First-principles data

VRh (space group Cmmm), -0.8% uniaxial strain along [001] | SevenNet-l3i5 (machine-learned potential) | strain-induced change in total energy: 0.448 meV per atom | longitudinal stress in uniaxial tension (+) or compression (−): -1.272 GPa